With HSE, we obtain for Cd2K2SrTe4 (C2/m, #12) a ΔHf of -1.1 eV atom⁻¹.

With PET-OMat-S (machine-learned potential), we obtain for Y2BiS (Fd-3m) a ΔHf of -1.4 eV atom⁻¹.

Calculations on MoSi4Zr5 (P4/m, #83) with mBEEF (remark: doubtful: it includes the strain energy of another functional's geometry) yield a ΔHf of -0.8 eV atom⁻¹.

Calculations on Co2Cu3Pt3 (Pm, #6) with r²SCAN yield a ΔHf of -0.1 eV atom⁻¹.

Calculations on TaGe (F-43m) with r²SCAN yield a ΔHf of 1.0 eV atom⁻¹.

With SevenNet-0 (machine-learned potential), we obtain for ClMgO6Tl (P312, #149) a ΔHf of -0.2 eV atom⁻¹.

With GGA-PBEsol, we obtain for Fr8Pd4SbAs3 (Imm2) a ΔHf of -0.3 eV atom⁻¹.

With r²SCAN, we obtain for In3Ga4NAs6 (R3m) a ΔHf of -0.2 eV atom⁻¹.

Calculations on CdGe2S2Te (P-3m1, #164) with GGA-PBEsol yield a ΔHf of -0.3 eV atom⁻¹.

Calculations on HgTe6Zn5 (P3m1, #156) with r²SCAN yield a ΔHf of -0.5 eV atom⁻¹.

With GGA-PBEsol, we obtain for half-Heusler HfPtPb (F-43m) a ΔHf of -0.7 eV atom⁻¹.

With GAM, we obtain for Fe4Ti3 (I4/mmm, #139) (remark: doubtful: it includes the strain energy of another functional's geometry) a ΔHf of 0.0 eV atom⁻¹.